## Y2MnPdO6 (yttrium manganese palladium oxide) in #14, temperature: 600 K
r2SCAN+U results
frequency ω at which the normalized cumulative κ_L of 100 nm grains reaches 50%: 78 cm^-1
frequency ω at which the normalized cumulative κ_L of 100 nm grains reaches 90%: 261 cm^-1

## B5LaO9 in #14, temperature: 300 K
r2SCAN results
frequency ω at which the normalized cumulative κ_L of 100 nm grains reaches 50%: 78 cm^-1
frequency ω at which the normalized cumulative κ_L of 100 nm grains reaches 90%: 458 cm^-1

## BaCrF5 (barium chromium fluoride) in #19, temperature: 300 K
r2SCAN+U results
frequency ω at which the normalized cumulative κ_L of 100 nm grains reaches 50%: 49 cm^-1
frequency ω at which the normalized cumulative κ_L of 100 nm grains reaches 90%: 225 cm^-1

## LiPdAlF6 in P-31c, at 300 K
r2SCAN results
frequency ω at which the normalized cumulative κ_L of 100 nm grains reaches 50%: 79 cm^-1
frequency ω at which the normalized cumulative κ_L of 100 nm grains reaches 90%: 152 cm^-1